Calculated properties

At the HISS + one-dimensional multiphonon theory with HSE06 coupling level, an oxygen vacancy defect in hafnium(IV) oxide (Pca2₁) (on the O site with 4 Hf neighbours at a mean 2.18 Å, net spin 0 μB at charge +2 and 1 μB at charge +1, in a metastable form at charge +1) (remark: from an extrapolated curve; other routes probably dominate; near or past the s-wave limit, so it only shows fast capture; such values missed their lab check badly, and real capture can be far faster) shows a direct NMP electron capture cross section, 300 K, charge state +2 of 1.9e-15 cm².